{"formula": "F at the Σ13 (31-40)[0001] symmetric tilt grain boundary in hcp Ru", "case": "one solute atom per 0.83 nm²", "xc": "DFT-PBEsol", "remark": "the same calculation in r2SCAN missed its lab check", "segregation energy from a substitutional site in bulk Ru (negative if bound) (most stable site) [eV]": -1.90}